First-principles data

Task: estimate the transition-state theory on optB88-vdW//r2SCAN+rVV10 result for dichlorobis(cyclopentadienyl)hafnium adsorbed on a full inhibitor layer of acetic acid (bound by AcOH + OH* → C2H3O2* + H2O; 3.4 per nm²) on amorphous SiO2 with 4.1 OH per nm² (1.45 nm² cell, gas at 10 Pa) (remark: not checked against measurements; one patch of a glass that a learned potential made; the slab has a lower form; with estimated vibrations).
Answer: lg θeq for molecular adsorption at 250 °C, with no reactions considered -3.4